α-quartz SiO2(0001) with 9.7 F per nm², C atom (bonded to 3 H and O) of intact adsorbed MeOH, θ = 0.70 nm⁻² by PBEsol ΔSCF on r²SCAN+rVV10 geometries (remark: not checked against measurements) -> shift in carbon 1s binding energy from that of C bonded to 3 H and O in methanol vapor 0.53 eV
iodine-doped R3m InGaZnO4 with a dopant concentration of 3.1×10²¹ cm⁻³ (6.25% of the oxygen sites), Ga and Zn in different layers, q = 0 dopant with periodic images, nearest neighbors 1 Ga and 3 Zn, r2SCAN lattice of the undoped host, no SOC by TASK on r²SCAN geometries (remark: not checked against measurements; the structure may be peculiar to so small a cell; its carriers are neither clearly free nor bound; the valence band edge is ill-defined) -> change in energy with doping of the lowest level arising from valence band edge splitting -0.564 eV, lowest-sublevel spectral weight of the split valence band edge Ev 21 %, doping-induced shift of the second-lowest VBM-derived level 0.058 eV, spectral weight of the second-lowest sublevel of the split valence band edge 37 %
initially clean Rh(111) after adsorption of 12.1 S atoms per nm², reaction S(g) → S(surface), cell area 0.75 nm² by RPBE//r²SCAN+rVV10 (remark: r2SCAN+rVV10 missed its lab check; a rebuilt layer, which a real surface needn't reach; r2SCAN+rVV10's magnetism here may be an artefact) -> average reaction energy from zero to this coverage -3.87 eV
*Ir(CH2CHCH2)(CO)3 → *Ir(CH2CHCH)(CO)3 + *H on Ir(111) predosed with oxygen to 7.4 atoms nm⁻², A = 1.61 nm² by RPBE//rev-vdW-DF2 (remark: the barrier may be far too high, as the path may not begin at the reactant's lowest pose; the clean surface was searched harder than the layer) -> coverage-induced shift of the transition-state energy from its clean-surface value, both relative to the gas phase 2.35 eV
amorphous Al2O3 surface at a coverage of 7.2 OH per nm², C atom (in a molecule with no bond to the surface; bonded to 3 H and C; one of 2 alike) of intact adsorbed tricarbonyl(2,3-dimethylbutadiene)ruthenium, θ = 0.90 nm⁻² by r²SCAN+rVV10 (remark: one small patch, and a learned potential made the glass; the surface is metastable, as it has a lower form) -> C–H bond length 1.09 Å, interatomic distance between bonded C atoms 1.50 Å, height above the topmost non-hydrogen atom of the adsorbate-free surface 2.2 Å
AlN, Mg_Al–Y_Al complex, charge +1, spin 1, about C1 symmetry, nucleus: Al with 4 N at 1.86 to 1.94 Å, 4.69 Å from the atom with the most spin by HSE06 -> quadrupole coupling constant CQ(²⁷Al) 9.37 MHz, asymmetry parameter of the electric-field-gradient (EFG) tensor 0.11, net spin within the atom's Voronoi cell -0.001 electrons, net s-electron spin within the atom's projector augmented-wave sphere -0.003 electrons, integrated p spin density inside the atomic PAW sphere -0.003 electrons, integrated d spin density inside the atomic PAW sphere 0.005 electrons
oxygen vacancy (V_O) in amorphous indium tin zinc oxide with In:Sn:Zn = 1:1:1, site-averaged value by HSE06 (relaxed in HSE06) (remark: a learned potential made the glass; not checked against measurements; the RPA puts such levels lower in energy; leaves out sites that trap nothing, so probably too deep for the whole film; some of its traps are shallow in r2SCAN, and may ionise in a larger cell) -> (2+/0) charge transition level below the CBM -0.36 eV, Ec − E(+2/0), both charge states taken after any downhill hop -0.49 eV, EC − ε(+2/0), both charge states at one site -0.06 eV
isolated slab of 6 cation layers cleaved from bulk brookite TiO2 parallel to (001), 9.2 × 5.4 × 5.1 Å cell setting, each surface with 1 × (2 N in place of 3 O) per 50 Å² cell by r²SCAN+rVV10 (remark: not checked against measurements) -> d_1,2 (cation layers numbered from the surface, mean of both surfaces) 2.335 Å, d_2,3 (cation layers numbered from the surface, mean of both surfaces) 2.615 Å, d_3,4 (cation layers numbered from the surface, mean of both surfaces) 2.563 Å
germanium–germanium bond cleavage of Ge(GeH3)2(OH)–GeH3 by acid hydrolysis with H3O⁺ in water, modelling germanium, with 3 extra water molecules treated explicitly, 1 mol L⁻¹ etchant, direct pathway involving no adduct by ωB97M-V/SMD//B3LYP-D4 (remark: this method missed its lab check; probably too high, as the hydronium must stay beside the bond) -> electronic energy change on forming the reactant complex from the isolated reactants -54.5 kJ mol⁻¹, electronic energy of the transition state relative to the separated reactants (Ge-O forms, Ge-Ge breaks and H transfer) 105.4 kJ/mol, electronic energy of the post-reaction complex with respect to the separated reactants -34.2 kJ mol⁻¹
MgO(100) with each replaced O exchanged for 2 F, 5.7 per nm², starting from the bare surface, recoil ejection of MgF from the surface, 16.85 eV recoil along the outward surface normal applied to MgF as a unit, bridging ligands included, 1 Mg-O, 3 Mg-F and 2 F-Mg surface bonds, Mg 0.16 Å beneath the topmost atom, 1.41 nm² supercell, T = 0 K, single MD trajectory by r²SCAN molecular dynamics -> maximum atomic displacement in the slab as the MgF clears the surface 3.16 Å
missing oxygen atom with 2 added hydrogen atoms near the GaN(1-100)/SiO2 interface, at a depth of 0.7 Å in amorphous SiO2 from interface 1 by HISS (remark: one site in one model; not checked against measurements) -> binding energy against dissociation into 2 free H atoms (positive = bound), with charge +1 conserved 4.89 eV, binding energy against dissociation into 2 free H atoms (positive = bound), with charge 0 conserved 4.52 eV, binding energy relative to 2 atomic H (positive if bound), EF = E_VBM + Eg of GaN 4.52 eV
Tl-doped Si3Ge (P-4m2, 1.5×10²¹ cm⁻³, 12.5% of Ge sites substituted), ordered alloy, periodic dopants in charge state q = 0, undoped lattice parameters from r2SCAN by r2SCAN (remark: the same calculation in HSE06 missed its lab check) -> relative change in the optical effective mass due to spin-orbit coupling for the undoped host at the same hole density in the rigid-band approximation 2 %
Si, Ga_Si–Mn_i complex, total magnetization (μB): 5 for q = +1, 4 for q = 0 by HISS -> generalized coordinate change ΔQ, charge states +1/0 1.10 amu^½ Å, largest atom displacement on changing charge state, +1/0 0.07 Å
indium gallium oxide (amorphous, 1 In per 5 Ga), O atom (bonded to 3 Ga; 3.33 Å from the defect) at an O vacancy holding one H (charge +1; as H on metal; the missing O was bonded to 3 Ga; nearest metals Ga at 1.8 Å, Ga at 1.9 Å, Ga at 2.2 Å, Ga at 3.6 Å and Ga at 3.8 Å) by LAK on r²SCAN geometries (remark: such values missed their lab check; a learned potential made the glass) -> ¹⁷O quadrupole coupling constant (C_Q) 5.48 MHz
gaseous toluene by binary-encounter-Bethe (BEB) theory on G0W0 levels//ωB97X-D3(BJ) (remark: this method missed its lab check) -> peak total electron-impact ionisation cross-section 17.3 Å²
Si_Ti in an amorphous HfO2/amorphous SiO2 stack between TiN(001) electrodes with 1.7 excess O per nm², in the electrode's outer plane at interface 1 (with the amorphous HfO2), at a site bonded to 5 N + 1 O, 8.6×10¹³ per cm² by HSE06 (remark: one site in one model; a hybrid's energy for a metal is a doubtful reference; not checked against measurements) -> E^f (electrode Fermi level, μ_Si from Si, μ_Ti from hcp Ti) 3.52 eV